compound  symmetry  system  method  remark  result
Cu3 O1  P6_322, no. 182  -  HSE06  -  volume per atom 11 Å³ per atom
Bi1 Cs1 S2  R3m, no. 160  -  r²SCAN  -  ΔE_f -0.9 eV per atom
Pt1 Ru1 Sc2  P4/mmm, no. 123  +3% biaxial strain parallel to (100), zero out-of-plane strain  PET-OMAD-S (machine-learned potential)  -  E_strain 28.21 meV/atom; mean in-plane stress (negative in compression) 8.588 GPa
As1 In5 P1 Sb3  R3m, no. 160  -  LDA  -  density of states within about 0.2 eV of the Fermi energy 0.049 states/eV per atom
SeF6 (selenium hexafluoride)  Im-3m, no. 229  pressurized to 8 GPa  rVV10  without LO-TO splitting  maximum zone-center phonon frequency (no LO-TO splitting) 711 1/cm
Lu1 Na1 O2  P6_3/mmc, no. 194  -  optB86b-vdW  -  theoretical E_g (direct) 3.553 eV
SrCaSc2P2O2  Pm  -  MACE-MPA-0+D3(BJ) (machine-learned potential)  doubtful: it relaxed to a cell whose proportions differ from the given one's by over 8%  shear modulus (VRH average) 17.10 GPa; isotropic Young's modulus in the Voigt–Reuss–Hill (VRH) scheme 47.26 GPa; frequency of the highest optical mode at Γ in the computed cell 498.5 1/cm; excess enthalpy over a mechanical mixture of Pmc21 SrScPO and Pmc21 CaScPO 26.98 meV/atom; VRH Poisson's ratio 0.382; isotropic aggregate V_P 5.474 km s⁻¹
Co1 Ru1 Ta1  P6_3/mmc, no. 194  uniaxial [0001] strain of +1.5%  r²SCAN  -  avg. transverse strain ε_T -0.359 %